Calculations on Ti8MnWCo2 (C2/m, no. 12) with PBEsol yield a N(E) within ~0.4 eV of E_F of 1.299 states/eV per atom.
Calculations on RuIn2 (P4/mmm, no. 123) with HSE06 yield a N(E) within ~0.4 eV of E_F of 0.341 states/eV per atom.
With SCAN, we obtain for a neutral Nb-on-Cr antisite defect in Nb2Cr3Al (R-3m, no. 166) (24-atom cell) a N(E) within ~0.4 eV of E_F of 0.598 states/eV per atom.
Calculations on Hf substituting for Mo in TaWMo2Se8 (P-6m2, no. 187) (1 in 6) with PBEsol yield a N(E) within ~0.4 eV of E_F of 0.349 states/eV per atom.
Calculations on Ta2AlC MAX phase (P63/mmc, no. 194) with MS1 yield a N(E) within ~0.4 eV of E_F of 0.303 states/eV per atom.
Calculations on Pb substituting for In (site 1 of 2) in Cu15In4 (P4/mmm, no. 123) (25% Pb) with r2SCAN+rVV10 yield a N(E) within ~0.4 eV of E_F of 0.304 states/eV per atom.
Calculations on a neutral Al-on-W antisite defect in WRu4Al3 (I4/mmm, no. 139) (32-atom cell) with HSE06 yield a N(E) within ~0.4 eV of E_F of 0.333 states/eV per atom.
Calculations on a neutral Co interstitial in SrRhCoO6 (P312) (27-atom cell) with r2SCAN (remark: doubtful: the average over energy may be far from the value at the Fermi level itself, and can even change the other way) yield a N(E) within ~0.4 eV of E_F of 0.511 states/eV per atom and a spin polarization near the Fermi level of -26.79 %.
Calculations on ZrIn2 (I41/amd, no. 141) with HSE06 yield a N(E) within ~0.4 eV of E_F of 0.316 states/eV per atom.
With PBEsol, we obtain for Sc3ZrO (Cm, no. 8) a N(E) within ~0.4 eV of E_F of 1.075 states/eV per atom.
Calculations on LaRu2SiAs (I4mm, no. 107) with HISS yield a N(E) within ~0.4 eV of E_F of 0.307 states/eV per atom.
Calculations on S substituting for O (next to 4 La) in La2Ir2O7 (Fd-3m) (1 in 28) with SCAN+rVV10 yield a N(E) within ~0.4 eV of E_F of 0.407 states/eV per atom.
With r2SCAN+SOC, we obtain for Ge substituting for Al in AuAl (P-6m2, no. 187) (1 in 12) a N(E) within ~0.4 eV of E_F of 0.268 states/eV per atom.
With HISS, we obtain for a neutral missing O atom (site 3 of 3) in Sc6O5 (C2/m, no. 12) (33-atom cell) a N(E) within ~0.4 eV of E_F of 0.372 states/eV per atom.
With GFN1-xTB (tight binding), we obtain for a neutral Ge-on-Si antisite defect (site 3 of 7) in Si7C3Ge4 (Cm, no. 8) (42-atom cell) a N(E) within ~0.4 eV of E_F of 0.053 states/eV per atom.
With r2SCAN-L, we obtain for W substituting for Ta (16-fold site) in Ta3Nb3Co7 (R3m, no. 160) (1 in 12) a N(E) within ~0.4 eV of E_F of 1.218 states/eV per atom.